Calculated properties

Calculations on C19H13BrO2 [P2_1] with HSE06 yield a theoretical least direct gap of 3.58 eV and a theoretical band gap with spin-orbit coupling of 3.58 eV.

Calculations on MgHfPd2Cu2Al2 [P-4m2] with r2SCAN yield a quadrupole coupling size (Hf) of 552 MHz, a highest NQR line (Hf) of 118 MHz, a field gradient Vzz (Pd) of -1.55 ×10²¹ V/m², a field gradient's asymmetry (Pd) of 0.24, a quadrupole coupling size (Pd) of 24.8 MHz and a highest NQR line (Pd) of 7.35 MHz.